* Nb₃Te [Pm3̄n]: r2SCAN+rVV10 crystal density 9.30 g/cm^3, energy above the convex hull of competing phases 0 meV per atom, cohesive energy per atom 5.97 eV/atom, density of states at the Fermi energy 0.50 per eV per atom
* Li5CuAs2 [P-6m2]: r2SCAN+rVV10 crystal density 3.42 g/cm^3, energy above the convex hull of competing phases 7 meV per atom, cohesive energy per atom 2.98 eV/atom, density of states at the Fermi energy 0.04 per eV per atom
* ilmenite-type sodium bismuthate: r²SCAN crystal density 6.49 g/cm^3, energy above the convex hull of competing phases -20 meV per atom, cohesive energy per atom 3.65 eV/atom [expt.: density = 6.5 g/cm³ (given as relative density)]
* MgPtGe [Pnma]: r²SCAN crystal density 9.51 g/cm^3, energy above the convex hull of competing phases -5 meV per atom, cohesive energy per atom 4.40 eV/atom, density of states at the Fermi energy 0.29 per eV per atom
* Na₂TiTeO₆ [R3]: r²SCAN crystal density 4.26 g/cm^3, energy above the convex hull of competing phases -41 meV per atom, cohesive energy per atom 4.74 eV/atom
* CdGe₂O₅ [P1̄]: r²SCAN crystal density 6.24 g/cm^3, energy above the convex hull of competing phases 7 meV per atom, cohesive energy per atom 4.58 eV/atom
* RbTh₂Se₆ [Immm]: r2SCAN+rVV10 crystal density 6.27 g/cm^3, energy above the convex hull of competing phases 21 meV per atom, cohesive energy per atom 4.98 eV/atom, density of states at the Fermi energy 0.08 per eV per atom
* CaHf(NH₂)₆ [P1̄]: r2SCAN+rVV10 crystal density 2.56 g/cm^3, energy above the convex hull of competing phases 42 meV per atom, cohesive energy per atom 3.92 eV/atom